At the r2SCAN+rVV10 level, non-crystalline SnAlGaZnOx (Sn:Al:Ga:Zn = 62:25:8:5) (remark: a learned potential made the glass) shows a volumetric mass density of 5.815 g/cm^3, a Young's modulus of 134 GPa, a mean cation coordination number of 5.47, an average bond distance of 2.001 Å and a formation energy of -2.07 eV per atom.
According to r2SCAN+rVV10, non-crystalline SiAlSrOx (Si:Al:Sr = 71:17:12) (remark: a learned potential made the glass) has a volumetric mass density of 2.579 g/cm^3, a Young's modulus of 65.3 GPa, a mean cation coordination number of 4.32, an average bond distance of 1.828 Å and a formation energy of -3.06 eV per atom.
According to r2SCAN+rVV10, amorphous Ge37Sb29Se34 (remark: a learned potential made the glass) has a volumetric mass density of 5.253 g/cm^3, a Young's modulus of 33.5 GPa, a mean coordination number ⟨r⟩ of 3.08, an average bond distance of 2.588 Å and a formation energy of -0.0279 eV per atom.
According to r2SCAN+rVV10, amorphous Al53Ta36Ti11 oxide (remark: a learned potential made the glass) has a volumetric mass density of 5.416 g/cm^3, a Young's modulus of 120 GPa, a mean cation coordination number of 5.05, an average bond distance of 1.886 Å and a formation energy of -3.13 eV per atom.
At the r2SCAN+rVV10 level, non-crystalline Ge–As–S (20 at.% Ge, 8 at.% As and 72 at.% S) (remark: a learned potential made the glass) shows a volumetric mass density of 2.586 g/cm^3, a Young's modulus of 12.3 GPa, a mean coordination number ⟨r⟩ of 2.48, an average bond distance of 2.216 Å and a formation energy of -0.173 eV per atom.
According to r2SCAN+rVV10, amorphous Ge47As16Se37 (remark: a learned potential made the glass) has a volumetric mass density of 4.817 g/cm^3, a Young's modulus of 37.0 GPa, a mean coordination number ⟨r⟩ of 3.11, an average bond distance of 2.461 Å and a formation energy of -0.0578 eV per atom.
At the r2SCAN+rVV10 level, amorphous Zn43Si30In19Al8 oxide (remark: a learned potential made the glass) shows a volumetric mass density of 4.496 g/cm^3, a Young's modulus of 81.1 GPa, a mean cation coordination number of 4.37, an average bond distance of 1.911 Å and a formation energy of -2.25 eV per atom.
At the r2SCAN+rVV10 level, non-crystalline AlSiTeOx (Al:Si:Te = 21:10:69) (remark: a learned potential made the glass) shows a volumetric mass density of 4.828 g/cm^3, a Young's modulus of 56.4 GPa, a mean cation coordination number of 3.99, an average bond distance of 1.871 Å and a formation energy of -1.68 eV per atom.
At the a learned potential level, non-crystalline Ge–As–S (18 at.% Ge, 27 at.% As and 55 at.% S) shows a volumetric mass density of 2.951 g/cm^3, an atomic number density ρ0 of 34.89 atoms/nm³ and an average coordination of 2.633.
According to r2SCAN+rVV10, amorphous Ag5Sn5Se78S12 (remark: a learned potential made the glass) has a volumetric mass density of 4.455 g/cm^3, a Young's modulus of 16.4 GPa, a mean coordination number ⟨r⟩ of 2.41, an average bond distance of 2.452 Å and a formation energy of 0.0446 eV per atom.
At the r2SCAN+rVV10 level, non-crystalline hafnium yttrium zirconium oxide (Y/(Hf+Y+Zr) = 0.15, Zr/(Hf+Y+Zr) = 0.07) (remark: a learned potential made the glass) shows a volumetric mass density of 8.336 g/cm^3, a Young's modulus of 134 GPa, a mean cation coordination number of 6.29, an average bond distance of 2.127 Å and a formation energy of -3.74 eV per atom.
According to a learned potential, amorphous La60Si40 oxide has a volumetric mass density of 4.970 g/cm^3, an atomic number density ρ0 of 66.37 atoms/nm³ and a mean cation coordination number of 5.977.